First-principles data

At the r2SCAN ΔSCF level, the O atom (of those within 4 Å) whose 1s level changes most at an O vacancy holding one H (charge +1) in non-crystalline In–Ga–Zn oxide with [In]:[Ga]:[Zn] = 1:2:1 (remark: not checked against measurements; a learned potential made the glass; some sites include a lasting rearrangement of the glass) shows an O 1s ΔBE spread (1σ over 24 sites) of 0.46 eV.
At the r2SCAN on HSE06 geometries level, Ba on Hf's site next to Ti on Hf's site in monoclinic HfO2 in P21/c (charge -1, spin 1/2, about C1 symmetry, nucleus: Hf with 7 O at 2.01 to 2.32 Å, 2.11 Å from the atom with the most spin) (remark: this charge is never the stable one) shows a N↑ − N↓ in the atom's Voronoi cell of -0.004 electrons.
According to TASK, O interstitial near the amorphous HfO2/amorphous In2O3 interface (1.1 Å into the amorphous In2O3 from interface 2, bonded to 2 In + 1 O at charge +2, bonded to 1 Hf + 3 In at charge -2) (remark: one site in one model; the glass itself may hold the carrier; includes a wider rearrangement of the stack; the defect moves or rebonds away from this site; not converged with the cell's size; the same calculation in HSE06 missed its lab check) has a (0/-2) charge transition level above the VBM of amorphous In2O3 of 0.93 eV.
At the r2SCAN level, Si_P substitutional defect at a 30° Shockley partial with Al core in aluminum phosphide (AlP) in F-43m, No. 216 (Burgers vector 1/6⟨112⟩, line along ⟨110⟩, glide plane (111), core structure: glide set, with its core atoms paired along the line, one defect per 15.5 Å of line) shows a Si nearest-neighbour distance at the dislocation core (q = +1) of 2.33 angstrom, a Löwdin Q(Si), core site, charge state +1 of -0.38 e, a core-centre distance of the minimum-energy site, charge +1 of 2.0 angstrom and an excess Voronoi volume, in the undecorated dislocation core, of the lowest-energy site for defect charge +1 of -0.1 %.